DFT results

(110) surface of molybdenum with a 2×1 superstructure of oxygen in threefold hollows at half-monolayer coverage, surface Mo atom (bonded to O and 10 Mo, and to F of the adsorbate; 1.1 Å below the adsorbate-free surface's top heavy atom) beside intact adsorbed HfF4, areal coverage of 0.89 per square nanometer
functional: r2SCAN ΔSCF on r2SCAN+rVV10 geometries
remark: its lab check passed, but had no case like this
core-level Mo 3d5/2 binding energy (from the Fermi level, calibrated to one measured line): 228.13 eV
core-level Mo 3d5/2 binding-energy shift (relative to the substrate's own line): 0.24 eV
initial-state part of the Mo 3d5/2 shift (relative to the substrate's own line): 0.39 eV
final-state (screening) part of the Mo 3d5/2 shift (relative to the substrate's own line): -0.15 eV